{"formula": "Si(111) slab with a single H atom adsorbed on every top-layer atom", "case": "band of the rock of CH3 bonded to C (mixed with the C-C stretch of CH3 bonded to C; the higher in wavenumber of 2 such; 3 modes per cell) at the reacting site after the step Si-H* + Hf(NEtMe)4 → Si-Hf(NEtMe)3* + HNEtMe, lateral cell size 1.2 nm²", "xc": "r2SCAN+rVV10", "remark": "the product may have lower forms", "harmonic freq. (intensity-weighted avg.) [cm⁻¹]": 1071}
{"formula": "α-cristobalite SiO₂(101) surface with 4.9 single silanol groups per nm²", "case": "gain peak (mostly the O-H stretch of weakly hydrogen-bonded OH bonded to Si) in the infrared difference spectrum (after less before, reacting groups only, field normal to the surface, 20 cm-1 line width) of the step O-H* + Si(nPr)(OMe)3 → O-Si(nPr)(OMe)2* + MeOH, lateral cell size 1.6 nm²", "xc": "r2SCAN+rVV10", "remark": "such values missed their lab check in r2SCAN+rVV10; the product may have lower forms", "harmonic frequency [cm⁻¹]": 3734}